Simulation summary

Task: estimate the HISS result for Si substituting for Hf near the a-HfO2/a-In3GaZn2O8 interface (6-coordinated site (all O) in amorphous In3GaZn2O8, 0.2 Å away from interface 1) (remark: one site in one model; shallow levels aren't counted; includes a wider rearrangement of the stack).
Answer: preferred charge state for a Fermi level at the valence band top of amorphous In3GaZn2O8 2 e and equilibrium defect charge in the n-type limit, E_F = E_C of amorphous In3GaZn2O8 0.00 e